| crystal | system | theory | remark | log10 of the zero-point-corrected reverse rate per second (at 125 °C) | log10 of the zero-point-corrected reverse rate per second (at 400 °C) |
|---|---|---|---|---|---|
| SiO2 on biaxially strained Si0.75Ge0.25(001) (in-plane lattice constant of Si) | Si dangling bond (backed by two Si and one Ge, a centre of the Pb family) near the interface, 0.9 Å into the Si0.75Ge0.25 from interface 1, total charge 0, reaction: Si-H + H2S → Si-SH + H2 | RPBE + transition-state theory with a kT/h prefactor | one path at one site in one model; the products have a lower arrangement; not checked against measurements | 1.0 | 6.1 |